{"compound": "Ta2C", "space_group": "P-3m1", "system": "Zr on Ta's site", "method": "r²SCAN", "magnetic moment on the Zr atom [μ_B]": 0, "relaxation volume ΔV_rel [Å^3]": 3.9, "nearest Zr–C separation [angstrom]": 2.26}